Simulation summary

ilmenite-type MgGeO3, uniaxially strained by -1% along [0001] by hybrid DFT (HSE06) => electron band mass 0.35 m_e
SrLiAs in P63/mmc by PET-OMAD-S (machine-learned potential) => G_Hill 32.71 GPa, modulus of elasticity (Hill average) 77.07 GPa, C11 92.57 GPa, C12 15.77 GPa, C13 23.07 GPa, C33 56.53 GPa
Cs2Rh2NiS4 in Cmme, -2.4% biaxial strain in the (001) plane by DFT (r2SCAN) => volume 24.5 Å3/atom
orthorhombic AlZnSr6 in Pmmm by DFT (r2SCAN) (remark: doubtful) => relative energy E_rel (reference: I4/mmm ordering) -0.205 meV/atom
Hg2ZnSeTe2 in P3m1, at 6 GPa by DFT (r2SCAN) => reflectivity at 589 nm 32.44 %, refractive index at 589 nm 3.423, refractive index at 193 nm 1.704, 193 nm extinction coefficient 2.295
orthorhombic SnZrPb2O6 in Pmm2, +2% (001) biaxial strain by DFT (PBEsol) (remark: doubtful) => hole effective mass (harmonic mean over directions) 1.709 m_e
C2N2O6Se2 in C2/c by r2SCAN+D3(BJ)-ATM => formation energy -0.18 eV/atom
tetragonal Al6ScCa in P4/mmm by DFT (r2SCAN) => volume 18.2 Å3/atom
YbBO3 in R-3c by hybrid DFT (HSE06) => absorption edge at α = 10 μm⁻¹ 8.326 eV, reflectivity at 589 nm 7.194 %, refractive index at 589 nm 1.733, 589 nm extinction coefficient 0.000, refractive index at 193 nm 1.931, 193 nm extinction coefficient 0.000 [experimental value: YbBO3 (phase not stated): refractive index 1.812 (at 589 nm, middle principal value)]
orthorhombic Ni4CoPd in Pmmm by SCAN+rVV10 => density of electronic states g(E) within roughly 0.2 eV on either side of the Fermi level 0.979 states/eV per atom, spin polarization ratio near the Fermi energy -71.31 %, largest on-site spin moment 2.009 μB
Lu2FeGaC in P4/mmm by DFT (r2SCAN) => density of electronic states g(E) within roughly 0.2 eV on either side of the Fermi level 0.577 states/eV per atom
tetragonal AlBN2 in P-4m2, +3% (110) biaxial strain by DFT (PBEsol) => static dielectric constant κ 10.3
monoclinic CdLiCl3 in C2/m by ωB97X => calculated smallest direct gap 9.645 eV
tetragonal Pt2CoSc3 in P4/mmm, -1.5% (001) biaxial strain by r2SCAN+SOC (remark: doubtful) => largest on-site spin moment 1.376 μB
orthorhombic ordered Sn0.2Si0.8 in Imm2 by CHGNet 0.3.0 (machine-learned potential) => volume 23.2 Å3/atom
rhombohedral WBi6O12 in R-3 by DFT (PBEsol) => calculated smallest direct gap 2.404 eV